gallium dangling bond back-bonded to three nitrogen atoms near the interface of SiO$_{2}$ on polar Al$_{0.25}$Ga$_{0.75}$N faces, 0.6 Å into the Al0.25Ga0.75N from interface 1, the metal face, (0001), of Al0.25Ga0.75N against SiO2, total charge 0, reaction: Ga• + H2O → Ga-OH + H | r2SCAN+rVV10 (remark: one path at one site in one model; the released atom ends up bonded, not free; more than one step, with one saddle converged; the products have a lower arrangement; not checked against measurements) | E$_{TS}$ − E$_{FS}$: 0.04 eV
fluorinated monoclinic HfO2(-111), with 18.3 F per nm², ligand transfer F* + Sn(acac)2 → acac* + SnF(acac), which hands acac to a top Hf atom (originally bonded to 5 F and 3 O), 1.31 nm² cell | rev-vdW-DF2//r2SCAN+rVV10 (remark: not checked against measurements; the starting site has a lower form; the surface is metastable, as it has a lower form) | lowest bound-state energy found, referenced to the separated reactants: -2.19 eV | energy of the separated products relative to the most strongly bound state found: 1.60 eV